First-principles data

GGA-PBEsol predicts that a (110) slab of RbK2H2F in I4/mmm (11.2 Å slab) has an electron affinity (EA) of 0.7 eV.

r²SCAN predicts that a (110) slab of FrAt (francium astatide) in Pm-3m (13.2 Å slab) has an electron affinity (EA) of 1.9 eV.

HSE12 gives a (11-20) slab of BeHgS2 in R3m (3.7 Å slab) an electron affinity (EA) of 3.3 eV.

r2SCAN+D3(BJ)-ATM gives a 2D slab of GaBNP in C2/m (5 ML) an electron affinity (EA) of 4.0 eV.

r2SCAN+D3(BJ) predicts that a 2D slab of MgSn3O4 in C2/m (2 ML) has an electron affinity (EA) of 3.0 eV.

r²SCAN gives a (010) slab of Mg6S5Se in C2/m (11.1 Å slab) an electron affinity (EA) of 3.0 eV.

rVV10 gives a 2D slab of NbOBr2 (niobium oxide dibromide) in C2 (2 ML) an electron affinity (EA) of 5.0 eV.

rev-vdW-DF2 predicts that a 2D slab of Na2HfI6 in R-3 (2 ML) has an electron affinity (EA) of 4.3 eV.